Computed values

According to DD-PBE0, Mg$_{2}$ZnBN$_{3}$ [P6$_{3}$/mmc] ((0001) in-plane biaxial strain of -0.75%) has a calculated energy gap of 2.5 eV. According to BEEF-vdW, V$_{5}$Se$_{4}$ [I4/m] (same cell size and shape as Cr$_{5}$Se$_{4}$) has a calculated energy gap of 0.0 eV. According to DFT (PBEsol), BiNbO$_{4}$ [Cmc2$_{1}$] ((001) in-plane biaxial strain of +1.5%) has a calculated energy gap of 2.2 eV. Measurements on unstrained BiNbO4 (phase not stated) find a band gap of 2.6 eV. At the DFT (r2SCAN) level, Mo$_{2}$Al$_{3}$ [I4/mmm] (at 6 GPa) shows a calculated energy gap of 0.0 eV. At the GW (G0W0@HSE06) level, CuAu-ordered CuInS$_{2}$ ((001) in-plane biaxial strain of -1.6%) shows a calculated energy gap of 1.1 eV. Experiment gives unstrained CuInS2 (chalcopyrite, I-42d) a band gap of 1.53 eV (300 K). According to evGW0@r2SCAN, AgCN [R3m] ((11-20) in-plane biaxial strain of -0.5%) has a calculated energy gap of 6.1 eV. At the r2SCAN0 level, ordered Ba$_{2}$HgAs$_{0.5}$P$_{1.5}$ [P1] (44% unlike-species pairs, Cm ordering) shows a calculated energy gap of 1.6 eV. According to hybrid DFT (HSE06), V$_{2}$Re$_{7}$ [P-3m1] ((0001) in-plane biaxial strain of -0.8%) has a calculated energy gap of 0.0 eV. According to hybrid DFT (HSE06), Sc$_{3}$In$_{3}$SnSe$_{8}$ [R-3m] (at 2 GPa) has a calculated energy gap of 0.0 eV. At the hybrid DFT (HSE06) level, ScTiNO$_{2}$ [Imma] shows a calculated energy gap of 0.9 eV. At the GW (G0W0@PBE) level, ordered Hf$_{0.75}$Zr$_{0.25}$O$_{2}$ [P-4m2] ((110) in-plane biaxial strain of -3%) shows a calculated energy gap of 5.7 eV. At the hybrid DFT (HSE06) level, ordered Zr$_{0.75}$Ti$_{0.25}$As [P3m1] (at 2.5 GPa) shows a calculated energy gap of 0.0 eV. According to GLLB-SC, ordered Sn$_{1.5}$GeSi$_{0.5}$N$_{4}$ [R3m] (under uniaxial strain of +1% in the [1-100] direction, other dimensions fixed) has a calculated energy gap of 1.7 eV. According to HSE06+D3(BJ), In$_{3}$Te$_{4}$ [R-3m] (uniaxially strained by +1.5% along [0001]) has a calculated energy gap of 0.0 eV. At the DFT (r2SCAN) level, Sr$_{3}$N$_{2}$ [C2/m] shows a calculated energy gap of 1.1 eV. According to hybrid DFT (HSE06), Gd$_{2}$CN$_{2}$O$_{2}$ [P-3m1] has a calculated energy gap of 4.9 eV. According to HSE12s, AlCoAg$_{14}$ [Cmmm] has a calculated energy gap of 0.0 eV. At the GAM level, Hf$_{4}$CoNi$_{3}$Ge$_{4}$ [I-42m] (biaxially strained by +2% in the (001) plane, cell otherwise fixed) shows a calculated energy gap of 0.0 eV. At the rev-vdW-DF2 level, HfSn$_{4}$S$_{8}$Se$_{2}$ [C2/m] ((001) in-plane biaxial strain of -1.5%) shows a calculated energy gap of 0.3 eV. At the B3PW91 level, Sn4Se3SC4N4F4 [Pm] shows a calculated energy gap of 3.7 eV. At the r2SCAN+SOC level, La$_{4}$IrRh$_{3}$Au$_{2}$ [Cm] (uniaxially strained by +0.75% along [100]) shows a calculated energy gap of 0.0 eV. According to rSCAN, HfMn$_{3}$Ga$_{8}$ [P3m1] has a calculated energy gap of 0.0 eV. According to DFT (PBEsol), CaGe$_{4}$O$_{9}$ [C2] ((010) in-plane biaxial strain of -1%) has a calculated energy gap of 3.3 eV. At the hybrid DFT (HSE06) level, GeSb$_{4}$Se$_{7}$ [P-3m1] shows a calculated energy gap of 0.4 eV.